First-principles data

Measurements on AgAlS2 (chalcopyrite, I-42d) find a density of 3.94 g/cm³. Calculations on AgAlS2 [R3m] with r2SCAN meta-GGA yield a hull distance of 89 meV atom⁻¹, a cohesive energy of 3.92 eV/atom and a mass density of 4.48 g/cm3.
With r2SCAN meta-GGA, we obtain for ZnNi15Cr4 [P4/mmm, no. 123] an electronic density of states at the Fermi level N(EF) of 1.00 per eV per atom.
Calculations on Cr5Bi6Se16 [P-1, no. 2] with HSE06 hybrid DFT yield a calculated band gap of 0.00 eV.
In the lab, CrF3 (VF3 type, R-3c) shows a Néel temperature of 69.8 K (canted antiferromagnet). In the lab, CrF3 (rhombohedral, R-3c) shows a Curie-Weiss temperature of -125 K. Calculations on CrF3 (chromium(III) fluoride) [Pm-3m, no. 221] with r2SCAN+U yield a Néel temperature of 163 K, a TMF of 227 K, a Weiss temperature of -237 K, a total magnon bandwidth W_mag of 39 meV and a maximum magnon velocity of 13 km/s.
With r2SCAN+rVV10 shifted to the HSE06 gap, we obtain for C13H8BrN3O [P-1, no. 2] a zero-frequency electronic refractive index of 1.91, a clamped-ion dielectric permittivity ε(∞) of 3.65, a RI at 589 nm of 2.00, a long-wavelength Δn of 0.693, a birefringence (λ = 589 nm) of 0.846 and an absorption threshold for vertical transitions at α = 1 μm⁻¹ of 3.39 eV.
Calculations on Al3Zr2Mg [R-3m, no. 166] with r2SCAN meta-GGA yield an average Bader volume of Mg of 5.6 Å^3, an average Bader volume of Zr of 19.4 Å^3 and an average Bader volume of Al of 22.2 Å^3.
Calculations on C26H6F4N4S4 [P-1, no. 2] with r2SCAN+SOC yield a r2SCAN band gap with spin-orbit coupling of 0.41 eV.
With r2SCAN meta-GGA, we obtain for Sn3Pt4NiLa2 [P-4m2, no. 115] a product of resistivity and electron mean free path along the least favourable axis of 41.6 ×10⁻¹⁶ Ω m² and a transport spin polarization Pt of 6 %.
Calculations on La2CaSiN [P4/mmm, no. 123] with r2SCAN meta-GGA yield a formation enthalpy of -0.95 eV/atom.
With r2SCAN meta-GGA, we obtain for ZnV2O6 (zinc metavanadate) [Amm2, no. 38] an electron density-of-states effective mass of 2.6 m_e, a CB effective density of states at 300 K of 1.1e+20 cm⁻³, a splitting between the lowest and second-lowest conduction bands of 0.66 eV, a hole effective mass mp* of 2.8 m_e, a hole DOS mass mdh of 5.3 m_e and an effective density of states in the valence band at 300 K of 3e+20 cm⁻³.
Calculations on ordered Ba3SiI1.5Cl0.5 [C2/m, no. 12] with r2SCAN+rVV10 yield a formation enthalpy of -1.40 eV/atom.
Calculations on CrLiKCl6 [C2, no. 5] with r2SCAN+U+rVV10 yield a CBM effective mass of 7.50 m_e.
With r2SCAN+rVV10, we obtain for Ag2ZnAlSe4 [I-4] an elastic tensor component C11 of 75.6 GPa, an elastic tensor component C12 of 62.4 GPa, an elastic tensor component C13 of 54.8 GPa, an elastic tensor component C33 of 65.3 GPa, an elastic tensor component C44 of 16.1 GPa and an elastic tensor component C66 of 24.1 GPa.
With HSE06 hybrid DFT, we obtain for InLaBa3Se6 [R-3c, no. 167] a calculated smallest direct gap of 2.55 eV and a calculated Eg^SOC of 2.43 eV.
With r2SCAN meta-GGA, we obtain for RuZr2Ge2 [C2/m, no. 12] an atomic volume of 17.8 A^3/atom.
Calculations on LiFePt6 [Fm-3m] with r2SCAN meta-GGA yield a Fe 3d electron count per atom (filled states) of 6.4, an iron 3d band centre (filled states only, Fermi level at zero) of -4.07 eV, a Pt 5d electron count per atom (filled states) of 9.0 and a platinum 5d band centre (filled states only, Fermi level at zero) of -3.52 eV.